We ran transition-state theory on r²SCAN+rVV10 (no better than guessing on published processes) on the initial uptake of tetrakis(dimethylamido)hafnium after the inhibitor (dimethylamino)trimethylsilane (100 Pa; a layer with a one-molecule gap in each cell wherever it stays) on bare W(110) versus 4H-SiC(0001), with one OH on each top Si atom (precursor partial pressure 10 Pa) (remark: this method missed its lab check on sticking probabilities; first steps on ideal surfaces, not a film's selectivity; this approach missed its lab check on selectivity; uptake on W(110) may be too high; uptake on hydroxylated SiC may be too high) and found that its log10 of the uptake rate on W(110) over that on hydroxylated SiC at 150 °C is 0.0, its log10 of the uptake rate on W(110) over that on hydroxylated SiC at 250 °C is 0.4 and its log10 of the uptake rate on W(110) over that on hydroxylated SiC at 350 °C is 2.0.